VPd$_{2}$ (space group Immm, orthorhombic) was studied in DFT-PBE, where its crystal density equals 10.10 g/cc, its energy relative to competing phases equals -43 meV per atom, its E$_{coh}$ equals 4.55 eV per atom and its N(E$_{F}$) equals 0.88 per eV per atom.
Hf$_{3}$Ag$_{4}$Sn$_{4}$ (space group P$\bar{4}$3m, cubic) was studied in DFT-r2SCAN, where its crystal density equals 9.15 g/cc, its E$_{coh}$ equals 3.97 eV per atom and its N(E$_{F}$) equals 0.055 per eV per atom.
Within DFT-PBE, Fe$_{2}$TcSi (space group I4/mmm, tetragonal) is found to have a crystal density of 8.23 g/cc, an energy relative to competing phases of 175 meV per atom, an E$_{coh}$ of 5.45 eV per atom and a N(E$_{F}$) of 1.09 per eV per atom.
Within DFT-r2SCAN, CsLu$_{3}$As$_{2}$Se$_{2}$ (space group R$\bar{3}$m, rhombohedral) is found to have a crystal density of 7.46 g/cc, an energy relative to competing phases of 12 meV per atom and an E$_{coh}$ of 4.87 eV per atom.
quaternary Heusler CrFeCoGa (space group F-43m) was studied in DFT-r2SCAN, where its crystal density equals 8.16 g/cc, its energy relative to competing phases equals 180 meV per atom, its E$_{coh}$ equals 3.92 eV per atom and its N(E$_{F}$) equals 0.33 per eV per atom.
Within r²SCAN+U+rVV10, NiV(OH)$_{6}$ (space group R3, rhombohedral) is found to have a crystal density of 3.41 g/cc and an energy relative to competing phases of 36 meV per atom.
Within DFT-r2SCAN, KBaW$_{2}$O$_{6}$ (space group P4/mmm, tetragonal) is found to have a crystal density of 8.38 g/cc, an energy relative to competing phases of 83 meV per atom, an E$_{coh}$ of 6.06 eV per atom and a N(E$_{F}$) of 0.15 per eV per atom.
Gd$_{2}$ZnSi$_{3}$ (space group P6$_{3}$/mmc, hexagonal) was studied in DFT-r2SCAN, where its crystal density equals 6.62 g/cc, its energy relative to competing phases equals 13 meV per atom, its E$_{coh}$ equals 4.61 eV per atom and its N(E$_{F}$) equals 0.17 per eV per atom.
KNbSe2 (space group P63/mmc) was studied in DFT-r2SCAN, where its crystal density equals 5.25 g/cc, its energy relative to competing phases equals 28 meV per atom and its E$_{coh}$ equals 4.27 eV per atom.
CrReO$_{5}$ (space group P4/n, tetragonal) was studied in DFT-r2SCAN, where its crystal density equals 6.11 g/cc, its energy relative to competing phases equals 190 meV per atom, its E$_{coh}$ equals 5.37 eV per atom and its N(E$_{F}$) equals 0.10 per eV per atom.
Within r²SCAN+U, Ba$_{2}$FeInO$_{5}$ (space group Imma, orthorhombic) is found to have a crystal density of 6.10 g/cc and an energy relative to competing phases of -36 meV per atom.
KBiO3 (space group R-3) was studied in DFT-PBE, where its crystal density equals 5.49 g/cc, its energy relative to competing phases equals -59 meV per atom and its E$_{coh}$ equals 3.72 eV per atom.
Within r²SCAN+rVV10, BaNiGe (space group Pnma, orthorhombic) is found to have a crystal density of 6.02 g/cc, an energy relative to competing phases of -36 meV per atom, an E$_{coh}$ of 4.28 eV per atom and a N(E$_{F}$) of 0.62 per eV per atom.
Within DFT-r2SCAN, Rb$_{3}$Ni$_{4}$F$_{12}$ (space group P4/mmm, tetragonal) is found to have a crystal density of 4.68 g/cc, an energy relative to competing phases of 56 meV per atom, an E$_{coh}$ of 4.10 eV per atom and a N(E$_{F}$) of 0.88 per eV per atom.
Within DFT-r2SCAN, BaTl (space group Pm$\bar{3}$m, cubic) is found to have a crystal density of 7.17 g/cc, an energy relative to competing phases of -42 meV per atom and an E$_{coh}$ of 2.59 eV per atom.
Rb$_{2}$PtTe (space group Cmcm, orthorhombic) was studied in DFT-r2SCAN, where its crystal density equals 5.53 g/cc, its energy relative to competing phases equals 157 meV per atom and its E$_{coh}$ equals 3.11 eV per atom.
Within r²SCAN+rVV10, Ce$_{4}$O$_{4}$Br$_{3}$ (space group I4/mmm, tetragonal) is found to have a crystal density of 6.27 g/cc and an E$_{coh}$ of 6.16 eV per atom.
Within DFT-r2SCAN, CaInGa (space group P6$_{3}$/mmc, hexagonal) (treated as non-magnetic) is found to have a crystal density of 5.07 g/cc, an E$_{coh}$ of 2.94 eV per atom and a N(E$_{F}$) of 0.40 per eV per atom.
Within r²SCAN+rVV10, CuCrS$_{2}$ (space group R3m, rhombohedral) is found to have a crystal density of 4.62 g/cc, an energy relative to competing phases of 14 meV per atom and an E$_{coh}$ of 4.28 eV per atom.
Within DFT-r2SCAN, TlAgSe (space group Pnma) is found to have a crystal density of 8.74 g/cc, an energy relative to competing phases of -9 meV per atom and an E$_{coh}$ of 2.81 eV per atom. When it is measured, the density is 8.93 g/cm³ (TiNiSi type, X-ray diffraction).
Ba2AgFeO6 (space group Fm-3m) was studied in r²SCAN+U, where its crystal density equals 6.72 g/cc and its N(E$_{F}$) equals 0.323 per eV per atom.
Within r²SCAN+rVV10, BrCl (space group Cmcm) is found to have a crystal density of 3.41 g/cc and an E$_{coh}$ of 1.53 eV per atom.
RbAu (space group Cmcm, orthorhombic) was studied in DFT-r2SCAN, where its crystal density equals 6.51 g/cc and its E$_{coh}$ equals 2.41 eV per atom. In the lab, RbAu (CsCl type, Pm-3m) shows a density of 6.78 g/cm³.
Within DFT-PBE, RhPtIn (space group Pnma, orthorhombic) is found to have a crystal density of 13.79 g/cc, an energy relative to competing phases of 48 meV per atom, an E$_{coh}$ of 4.83 eV per atom and a N(E$_{F}$) of 0.68 per eV per atom.
LiBeH$_{3}$ (space group Cc, monoclinic) was studied in DFT-r2SCAN, where its crystal density equals 0.75 g/cc, its energy relative to competing phases equals 32 meV per atom and its E$_{coh}$ equals 2.72 eV per atom.
Ta$_{5}$NbCN$_{2}$ (space group Cm, monoclinic) was studied in DFT-r2SCAN, where its crystal density equals 14.21 g/cc, its E$_{coh}$ equals 7.95 eV per atom and its N(E$_{F}$) equals 0.308 per eV per atom.
La$_{2}$CuSnO$_{6}$ (space group P2$_{1}$/c, monoclinic) was studied in DFT-r2SCAN, where its crystal density equals 7.03 g/cc, its energy relative to competing phases equals 21 meV per atom and its E$_{coh}$ equals 5.81 eV per atom.
Within DFT-r2SCAN, LiNb$_{3}$Ir$_{3}$Ga$_{3}$ (space group Imm2, orthorhombic) is found to have a crystal density of 10.72 g/cc, an E$_{coh}$ of 5.66 eV per atom and a N(E$_{F}$) of 1.04 per eV per atom.
Within DFT-r2SCAN, TlV2O5 (space group Pmmn) is found to have a crystal density of 5.29 g/cc, an energy relative to competing phases of 10 meV per atom and an E$_{coh}$ of 5.51 eV per atom.
Within DFT-r2SCAN, V$_{3}$Rh (space group Pm$\bar{3}$n, cubic) is found to have a crystal density of 7.94 g/cc, an E$_{coh}$ of 5.23 eV per atom and a N(E$_{F}$) of 0.50 per eV per atom.
InAlSnCl$_{6}$ (space group Pna2$_{1}$, orthorhombic) was studied in DFT-r2SCAN, where its crystal density equals 2.13 g/cc, its energy relative to competing phases equals 36 meV per atom and its E$_{coh}$ equals 3.29 eV per atom.
LiGaH4 (space group Cmcm) was studied in DFT-r2SCAN, where its crystal density equals 1.99 g/cc, its energy relative to competing phases equals 15 meV per atom and its E$_{coh}$ equals 2.44 eV per atom.